DFT results

Compound	Symmetry	System	Theory	Remark	Result
Ta(N(CH3)2)2 surface species on the Al-terminated (110) face of Al3Ta	-	-	rev-vdW-DF2	-	total net Bader charge summed over the adsorbate atoms -1.02 e; work function shift on adsorption at 1 adsorbate per 1.4 nm² -0.78 eV; highest-frequency harmonic mode of the adsorbate 2995 1/cm
hafnium orthosilicate	I41/amd	hafnium vacancy (V_Hf), charge +1, spin 1/2, about C1 symmetry, nucleus: O with 1 Si at 1.70 Å and 1 Hf at 2.34 Å, with the most spin	DD-PBE0 on HSE06 geometries	the state is in doubt	isotropic hyperfine interaction with the oxygen-17 nucleus -44.0 MHz; anisotropic ¹⁷O hyperfine coupling constant b (A∥ = a + 2b) -132 MHz; ¹⁷O CQ -14.6 MHz; site spin magnetisation (Voronoi-cell integration) 0.885 electrons
oxygen vacancy in amorphous In–Ga–Zn–O (In:Ga:Zn = 1:3:2)	-	mean of the values at the individual sites	DD-PBE0	a learned potential made the glass; not checked against measurements; in r2SCAN it would probably ionise first at most sites; a larger cell would probably lower r2SCAN's barrier at some sites	minimum single-hop barrier for vacancy migration, q = 0 1.40 eV
Ca-substituted m-phase Hf0.5Zr0.5O2 (P21/c) with a Ca cation fraction of 3.12% and a compensating O-vacancy fraction of 1.56%	-	epitaxially strained to the (001) plane of the polar phase at +2% biaxial strain, in its own lowest-energy orientation, single Zr16Hf15CaO63 SQS	r2SCAN+rVV10	not checked against measurements	energy relative to the polar orthorhombic Pca2_1 film -63.5 meV per formula unit
substitutional B at a site 1.4 Å below the Mo(100) surface	-	-	RPBE on rescaled rev-vdW-DF2 geometries	the same calculation in rev-vdW-DF2 missed its lab check on pure metals; a whole plane shifted sideways, so it may depend on the slab's size	formation energy of substitutional B at the Mo site relative to BH3(g) − 3/2 H2(g) and Mo(s) -0.25 eV; energy of the impurity at this site relative to the same kind of site 4.6 Å deep (negative means more stable here) -1.72 eV
the gas-phase dissociative electron attachment e⁻ + CoF2(OH) → CoF2 + OH⁻	-	-	r2SCAN-D4//ωB97X-D3(BJ)	not checked against measurements	thermochemical threshold at 0 K 1.11 eV
4H-silicon carbide	-	defect pair of a boron-for-carbon substitution and a fluorine-for-carbon substitution (B_C–F_C), 4H polytype, charge +1, spin 1/2, on the quasi-cubic site of C and the quasi-cubic site of C, about C1 symmetry, nucleus: Si with 4 C at 1.87 to 1.89 Å, 2.91 Å from the atom with the most spin	HSE06 hybrid DFT	this charge is never the stable one	site spin magnetisation (Voronoi-cell integration) 0.019 electrons; Ns↑ − Ns↓ in the atom's PAW sphere 0.003 electrons; site-projected net spin of p character (PAW sphere) 0.004 electrons; d-orbital spin population in the atom's PAW sphere 0.004 electrons
bare monoclinic HfO2(-111)	-	C atom (in C2H5S; bonded to 3 H and C) of reacted EtSH (split into C2H5S (on Hf) and H (on O)), coverage 0.76 per nm²	r2SCAN ΔSCF on r2SCAN+rVV10 geometries	its lab check passed, but had no case like this; other products may be lower	C 1s binding energy (referenced to the vacuum level of the adsorbate-free surface, calibrated to one measured line) 289.87 eV
gas-phase dissociation Al(CH2Ph)Cl2 → Al(CH2Ph)Cl + Cl	-	-	PBE0-D3(BJ)//ωB97X-D3(BJ)	not checked against measurements	0 K bond dissociation energy 4.93 eV
amorphous indium gallium zinc oxide with an atomic ratio of In:Ga:Zn = 4:2:3	-	O atom (bonded to 1 In, 1 Ga and 1 Zn at 1.84 to 2.09 Å), quenched sample no. 1, free of defects	HSE06 on r2SCAN geometries	such values missed their lab check; a learned potential made the glass	¹⁷O quadrupolar coupling constant C_Q 4.46 MHz
tetragonal (P42/nmc) ZrO2 with Ga on 12.5% of the cation sites and compensating vacancies on 3.12% of the O sites	-	clamped to the polar phase's (001) plane at -2% biaxial strain, in its own lowest orientation, one quasi-random Zr28Ga4O62 cell	r2SCAN+rVV10	not checked against measurements; the tetragonal cell is distorted, and is tetragonal only on average	mean optical dielectric constant 4.96
β-ZrF4(100) with one ZrF4 adunit	-	reaction ZrCl* + F* + HCl(g) → ZrCl2* + HF(g) at the added Zr atom (originally bonded to 6 F), surface unit cell of 1.54 nm²	RPBE//r2SCAN+rVV10	not checked against measurements	ΔE_uptake of the ligand 0.39 eV